{"compound": "C2NbTi", "space_group": "P4/mmm", "method": "DFT-LDA", "density of states within about 0.2 eV of the Fermi level [states/eV per atom]": 0.322, "mean Fermi velocity [10⁵ m/s]": 6.343, "Drude plasma energy (mean over directions) [eV]": 5.899, "Drude plasma energy (in the basal plane) [eV]": 5.842, "Drude plasma energy (along c) [eV]": 6.013, "resistivity times mean free path, ρλ (mean over directions) [10⁻¹⁶ Ω m²]": 9.533}